free pair of neutral manganese and copper atoms, lowest-energy state found, zero impact parameter, as a function of c.m. collision energy by scalar-relativistic PBE0 (remark: not checked against measurements) -> distance of closest approach (at 1000 eV) 0.523 Å, distance of closest approach (at 3000 eV) 0.3695 Å
free pair of neutral oxygen and calcium atoms, lowest-energy state found, zero impact parameter, as a function of c.m. collision energy by scalar-relativistic PBE0 (remark: not checked against measurements) -> distance of closest approach (at 1 eV) 1.333 Å, distance of closest approach (at 3 eV) 1.275 Å, distance of closest approach (at 10 eV) 1.137 Å, distance of closest approach (at 30 eV) 0.953 Å, distance of closest approach (at 100 eV) 0.744 Å, distance of closest approach (at 300 eV) 0.560 Å
free pair of neutral carbon and cesium atoms, lowest-energy state found, zero impact parameter, as a function of c.m. collision energy by scalar-relativistic MP2 (remark: not checked against measurements) -> distance of closest approach (at 1000 eV) 0.441 Å, distance of closest approach (at 3000 eV) 0.2786 Å
an isolated pair of neutral Cs and Bi atoms, lowest electronic state found, head-on collision, by centre-of-mass energy by scalar-relativistic Hartree-Fock (remark: not checked against measurements; lacks spin-orbit coupling, which matters here) -> distance of closest approach (at 1 eV) 2.883 Å, distance of closest approach (at 3 eV) 2.559 Å, distance of closest approach (at 10 eV) 2.093 Å, distance of closest approach (at 30 eV) 1.738 Å, distance of closest approach (at 100 eV) 1.373 Å
an isolated pair of neutral Ca and Hf atoms, lowest electronic state found, head-on collision, by centre-of-mass energy by scalar-relativistic MP2 (remark: not checked against measurements) -> distance of closest approach (at 300 eV) 0.835 Å, distance of closest approach (at 1000 eV) 0.604 Å
free pair of neutral cesium and lutetium atoms, lowest-energy state found, zero impact parameter, as a function of c.m. collision energy by scalar-relativistic MP2 (remark: not checked against measurements) -> distance of closest approach (at 1 eV) 2.766 Å, distance of closest approach (at 10 eV) 1.944 Å, distance of closest approach (at 30 eV) 1.617 Å, distance of closest approach (at 100 eV) 1.281 Å, distance of closest approach (at 300 eV) 1.002 Å, distance of closest approach (at 1000 eV) 0.745 Å
free pair of neutral neon and zinc atoms, lowest-energy state found, zero impact parameter, as a function of c.m. collision energy by scalar-relativistic r2SCAN (remark: not checked against measurements) -> distance of closest approach (at 1000 eV) 0.4179 Å, distance of closest approach (at 3000 eV) 0.2741 Å
free pair of neutral chlorine and zirconium atoms, lowest-energy state found, zero impact parameter, as a function of c.m. collision energy by scalar-relativistic Hartree-Fock (remark: not checked against measurements) -> distance of closest approach (at 1000 eV) 0.541 Å, distance of closest approach (at 3000 eV) 0.3692 Å
free pair of neutral gallium and mercury atoms, lowest-energy state found, zero impact parameter, as a function of c.m. collision energy by scalar-relativistic ωB97M-V (remark: not checked against measurements) -> distance of closest approach (at 1 eV) 2.163 Å, distance of closest approach (at 3 eV) 1.953 Å, distance of closest approach (at 10 eV) 1.687 Å, distance of closest approach (at 30 eV) 1.435 Å, distance of closest approach (at 100 eV) 1.162 Å, distance of closest approach (at 300 eV) 0.919 Å
free pair of neutral nitrogen and rhodium atoms, lowest-energy state found, zero impact parameter, as a function of c.m. collision energy by scalar-relativistic r2SCAN (remark: not checked against measurements) -> distance of closest approach (at 1000 eV) 0.4267 Å, distance of closest approach (at 3000 eV) 0.2772 Å
an isolated pair of neutral He and Os atoms, lowest electronic state found, head-on collision, by centre-of-mass energy by scalar-relativistic ωB97M-V (remark: not checked against measurements) -> distance of closest approach (at 300 eV) 0.4739 Å, distance of closest approach (at 1000 eV) 0.3002 Å, distance of closest approach (at 3000 eV) 0.1842 Å
free pair of neutral hafnium and iridium atoms, lowest-energy state found, zero impact parameter, as a function of c.m. collision energy by scalar-relativistic PBE0 (remark: not checked against measurements; lacks spin-orbit coupling, which matters here) -> distance of closest approach (at 1 eV) 1.694 Å, distance of closest approach (at 3 eV) 1.655 Å, distance of closest approach (at 10 eV) 1.557 Å, distance of closest approach (at 30 eV) 1.407 Å, distance of closest approach (at 100 eV) 1.193 Å
free pair of neutral zirconium and indium atoms, lowest-energy state found, zero impact parameter, as a function of c.m. collision energy by scalar-relativistic CCSD(T) (remark: not checked against measurements) -> distance of closest approach (at 1 eV) 2.229 Å, distance of closest approach (at 3 eV) 2.058 Å, distance of closest approach (at 30 eV) 1.518 Å, distance of closest approach (at 100 eV) 1.201 Å
free pair of neutral iron and thallium atoms, lowest-energy state found, zero impact parameter, as a function of c.m. collision energy by scalar-relativistic CCSD(T) (remark: not checked against measurements; lacks spin-orbit coupling, which matters here; less sure, as one determinant describes the pair poorly) -> distance of closest approach (at 3 eV) 1.936 Å, distance of closest approach (at 10 eV) 1.694 Å, distance of closest approach (at 30 eV) 1.440 Å
an isolated pair of neutral Al and S atoms, lowest electronic state found, head-on collision, by centre-of-mass energy by scalar-relativistic MP2 (remark: not checked against measurements) -> distance of closest approach (at 1 eV) 1.548 Å, distance of closest approach (at 3 eV) 1.493 Å, distance of closest approach (at 10 eV) 1.360 Å, distance of closest approach (at 30 eV) 1.154 Å, distance of closest approach (at 100 eV) 0.850 Å, distance of closest approach (at 300 eV) 0.612 Å
an isolated pair of neutral Ir atoms, lowest electronic state found, head-on collision, by centre-of-mass energy by scalar-relativistic CCSD(T) (remark: not checked against measurements; lacks spin-orbit coupling, which matters here; less sure, as one determinant describes the pair poorly) -> distance of closest approach (at 1 eV) 1.807 Å